First-principles data

## Co3Cu7 (C2/m)
r2SCAN meta-GGA results
mean density of states in a window of roughly ±0.2 eV centred on EF: 0.551 states/eV per atom
near-EF spin polarization: -51.19 %
maximum local spin moment: 1.853 μ_B

## ordered YGa₀.₅Al₀.₅N₂ (C2/m), +1% strain along [010], no Poisson relaxation
TASK results
remark: doubtful
electron effective mass: 0.39 mₑ

## C₂H₈ClNOGe (P-1), external pressure of 1.5 GPa
r2SCAN+D3(BJ) results
electron effective mass: 1.12 mₑ

## TiAlO3 (Pnma), +1.5% uniaxial strain along [010]
SevenNet-0 (machine-learned potential) results
atomic volume: 9.3 Å³/atom

## ordered Ta₁.₅Nb₀.₅Si (Cmcm)
PET-OMAD-S (machine-learned potential) results
compression modulus: 183 GPa

## Nb3W6Mo2 (C2/m)
HSEsol results
theoretical E_gap: 0.00 eV

## SrZrTeO₆ (P312)
N12 results
low-frequency dielectric constant: 11.6

## ZrNb₂Mn (P4/mmm)
r2SCAN meta-GGA results
cell parameter a: 3.085 angstrom
c: 7.293 angstrom
crystallographic density Dx: 7.944 g cm⁻³
mean nearest-neighbour distance: 2.748 angstrom
shortest bond length from Nb to its first coordination sphere: 2.641 angstrom
maximum distance from Nb to its first-shell neighbors: 3.085 angstrom